- zinc(II) chloride in #166, sheet, 4 layers thick: HSE06@PBE calculated smallest direct gap 5.754 eV